Crystal & Symmetry & System & Theory & Remark & Result & measured \\
\hline
In3S4 & P-1 & neutral S vacancy (4-fold site), 35-atom cell & DFT (PBEsol) & - & density of states within about 0.4 eV of the Fermi energy 0.194 states/eV per atom & - \\
PtS$_{2}$ & Fd$\bar{3}$m, no. 227 & neutral Pt-site vacancy ($\mathrm{V_{Pt}}$), supercell size: 24 atoms & DFT (r2SCAN) & doubtful: the cell, or its vacuum, may be too small for this result & theoretical largest energy gap near the Fermi level 0.264 eV; theoretical ε(lowest unoccupied) − ε(highest occupied) 0.232 eV & undoped PtS2 (P-3m1): band gap = 0.95 eV (layer-type structure) \\
Ca$_{2}$ZnCdAsP & Pm, no. 6 & - & MACE-MPA-0 (machine-learned potential) & - & shear sound speed (polycrystalline) 2.271 km s⁻¹; Debye temperature (elastic) 261.4 K & - \\
HfO$_{2}$ (001) & Pbcn, no. 60 & film thickness 10.4 Å & hybrid DFT (HSE06) & - & surface energy 1.6 J m⁻² & - \\
LaSb (110) & P4/mmm, no. 123 & film thickness 8.8 Å & DFT (PBEsol) & - & surface energy 0.8 J m⁻² & - \\
Sc4AgZn5 & P4/mmm & - & MACE-MPA-0 (machine-learned potential) & - & C$_{44}$ 52.59 GPa; VRH Poisson's ratio 0.272; longitudinal sound velocity v$_{l}$ (polycrystalline) 4.419 km s⁻¹; shear sound speed (polycrystalline) 2.473 km s⁻¹; Debye temperature (elastic) 312.1 K & - \\
HfCrRuAl & F-43m & Ti substituting for Cr, 1 in 8 & hybrid DFT (HSE06) & doubtful: it includes the strain energy of another functional's geometry & energy of substitution 0.7 eV & - \\
Pt$_{5}$Ag$_{6}$ & - & (100) slab, roughly 9 Å in thickness, a {211} face of the cubic parent, outermost platinum substituted with gold & hybrid DFT (HSE06) & doubtful & WF 4.7 eV & - \\
Y2Si2O7 & P21/m & Ti substituting for Y, 1 in 8 & r2SCAN+D3(BJ)-ATM & - & energy of substitution 3.4 eV & - \\
BaGa & P6$_{3}$/mmc, no. 194 & neutral antisite Ga on the Ba sublattice ($\mathrm{Ga_{Ba}}$), supercell size: 24 atoms & HSEsol & doubtful & density of states within about 0.4 eV of the Fermi energy 0.609 states/eV per atom & - \\
KGeF$_{3}$ (010) & P2$_{1}$/m, no. 11 & film thickness 11.2 Å & DFT (r2SCAN) & - & ionization potential (IP) 6.1 eV & - \\
double perovskite La$_{2}$FeCoO$_{6}$ & R$\bar{3}$, no. 148 & - & r2SCAN+rVV10 & - & magnetic moment per atom 0.5 μB per atom & - \\